Formula  Case  Theory  Remark  Result
interstitial C at the coincidence interface of tetragonal MoSi2(110) with O-terminated α-quartz SiO2(0001)  areal solute density 1/1.59 nm⁻², commensurate 9:7 surface cells, θ = 19°, ε(SiO$_{2}$) = 4.4%, 4%  DFT-r2SCAN  not checked against measurements; an idealized interface, with no sites tried inside the SiO2; the partner has distorted  ground-state-site segregation energy from an interstitial site in bulk MoSi$_{2}$ (negative if energetically favourable) -4.53 eV
F at the asymmetric 60° grain boundary (-9 3 4)/(-5 -1 20) in C11b MoSi2  energetically lowest configuration sampled, 3.32 solute atoms per square nanometre  DFT-PBEsol  not checked against measurements; the solute changed the boundary's structure; counted from an added atom in the bulk, though it's lower there on a host's site; may not be converged with the cell's size; a lower structure may exist  segregation energy from an interstitial site in bulk MoSi2 (negative if bound) (mean per solute atom) -4.41 eV